Simulation summary

| Compound | Symmetry | Theory | Lowest optical phonon at the zone centre (negative if imaginary) [cm⁻¹] |
|---|---|---|---|
| ordered InSe0.5S0.5 | P-6m2, hexagonal | PBE+D3(BJ) | 18.91 |